Calculated properties

the gas-phase dissociation GaMe(OAc) → Ga(OAc) + CH3 was studied in B2GP-PLYP-D3(BJ)//ωB97X-D3(BJ) (remark: not checked against measurements), where its bond dissociation energy (BDE) at 0 K equals 1.03 eV.
An ordered monolayer of the phosphonic acid C4H11O3P (R-PO(OH)2 → RPO3H* + ½ H2, R = butyl) on bare (111)-oriented silver surface (3.97 molecules per nm², 2 per cell) was studied in rev-vdW-DF2, where its n(gauche) for the tail bonds equals 0 per cell, its average number of bonds formed with the substrate equals 3 per molecule and its average adsorbate–substrate bond length d(O–Ag) equals 2.38 Å.
the gas-phase reaction Hf(NMe2)2 → Hf(NMe2) + NMe2 was studied in CCSD(T)//PBE0-D3(BJ) (remark: not checked against measurements), where its BDE at 298 K equals 403.0 kJ/mol.
Within HSE06, the Au interstitial in monoclinic HfO2 (charge 0, spin 1/2, about C1 symmetry, nucleus: O with 3 Hf at 2.15 to 2.31 Å and 1 Au at 2.17 Å, 2.17 Å from the atom with the most spin) (remark: this charge is never the stable one) is found to have a ¹⁷O HFC principal value A_ii (lowest in magnitude) of -12.6 MHz, a principal component of A(¹⁷O) with the second-largest magnitude of -13.1 MHz, a largest-magnitude principal value of the ¹⁷O hyperfine tensor of -50.0 MHz and a core spin-polarisation contribution to A_iso(¹⁷O) of 10.1 MHz.
the dissociation of adsorbed CH3CHCH3 into adsorbed CH3CCH3 and H on W(110) was studied in optB88-vdW//rev-vdW-DF2 (remark: the same calculation in rev-vdW-DF2 missed its lab check), where its forward activation barrier from the adsorbed reactant equals 0.54 eV.
an O-vacancy complex with 2 N in place of 2 neighboring O, near the interface between amorphous Al2O3 and the amorphous InGaZnO4 beneath it (0.4 Å into the amorphous Al2O3 from interface 2) was studied in HSE06 (remark: one site in one model; the defect moves or rebonds away from this site), where its net magnetic moment (spin only) in charge state 0 equals 0.00 μB.
Within r2SCAN+rVV10, polar orthorhombic (Pca21) HfO2 with Sr on 3.12% of the cation sites and compensating vacancies on 1.56% of the O sites ((001) film at -1% biaxial strain, one quasi-random Hf31SrO63 cell) is found to have an effective coordination number of strontium of 6.2, a mean Sr bond length of 2.426 Å, an effective coordination number of hafnium of 6.7, a mean Hf bond length of 2.121 Å, an effective coordination number of oxygen of 3.4 and a mean O bond length of 2.121 Å.
The reaction WF6 → WF5* + F* at a full inhibitor layer of bis(dimethylamino)dimethylsilane (bound by SiMe2(NMe2)2 + H* → SiC4H12N* + C2H7N; 1.8 per nm²), less one molecule per cell, on a-Al2O3 with an OH site density of 7.2 sites/nm² (1.11 nm² cell, gas at 10 Pa) was studied in transition-state theory on HSE06-D3(BJ)//r2SCAN+rVV10 (remark: not checked against measurements; from a constrained structure, not a true saddle; one patch of a glass that a learned potential made; other bonds change too; the slab has a lower form; the top may be a constrained point on the way into the layer; with estimated vibrations), where its common logarithm of the forward reaction rate coefficient (per second, from the adsorbed state) at 400 °C equals 7.3.